MACE-MPA-0 (machine-learned potential) run on monoclinic KRbS5 in Cm, at 1.5 GPa finished: volume = 29.1 Å³/atom
r²SCAN run on RuPt in P4/mmm finished: density = 17.08 g/cm³, mean distance to the nearest neighbour = 2.718 Å, mean distance from Pt to its 12 nearest neighbours = 2.730 Å, mean distance from Ru to its 12 nearest neighbours = 2.730 Å
GGA-PBEsol run on orthorhombic GeTaTi in Fmmm finished: volume = 16.2 Å³/atom
BEEF-vdW run on full-Heusler Fe2SiTi finished: volume = 11.5 Å³/atom
PBEsol+DMFT run on tetragonal AgPtTi in I4mm finished: largest lasting moment of a d shell in the paramagnet = 0.132 μB, largest instantaneous moment of a d shell = 1.586 μB, mass enhancement of the quasiparticles = 1.148
DD-r²SCANH run on TeO2 in C2, at 1.5 GPa finished: calculated band gap = 4.38 eV; vs lab value: TeO2 (α, P41212) at ambient pressure: optical gap 3.75 eV
r²SCAN+D3(BJ) run on VP2 in C2/m, -0.8% uniaxial strain along [001] finished: volume = 13.3 Å³/atom
PBEsol+D3 run on orthorhombic AlLaS2 in Pmn21 finished: mean electron effective mass = 0.70 m_e
GGA-PBEsol run on ZnMn2SnO6 in R3 (remark: doubtful: the gap is so narrow that the bands may be inverted) finished: hole mass (harmonic mean over directions) = 0.594 m_e
r²SCAN run on orthorhombic CaP2Ru2Sr in Imma finished: density = 4.704 g/cm³, mean distance to the nearest neighbour = 2.600 Å, lattice constant a = 5.660 Å, lattice constant b = 5.668 Å, lattice constant c = 17.25 Å, mean distance from Sr to its 8 nearest neighbours = 3.270 Å
SevenNet-l3i5 (machine-learned potential) run on hexagonal BaPtZn in P63/mmc finished: formation energy = -0.62 eV/atom
vdW-DF3-opt1 run on Mg4AuGa in I422 finished: density of states within about 0.2 eV of the Fermi level = 0.356 states/eV per atom